Simulation summary

trigonal BaLa (P-3m1), lattice fixed to that of BaSr / DFT-PBEsol / electronic density of states near the Fermi level (within about 0.2 eV) 1.922 states/eV per atom
CsAlH4 (F-43m) / SCAN+rVV10 / effective mass of electrons 0.86 mₑ